DFT results

CsRbNa2Ti2O6 (space group #38); r²SCAN; longest Cs bond length in the first coordination shell: 3.696 Å
Cs2CdS2 (space group Ibam), +1.6% biaxial strain in the (010) plane; r²SCAN; longest Cs bond length in the first coordination shell: 4.208 Å; perpendicular strain ε_⊥ along the (010) normal: -1.123 %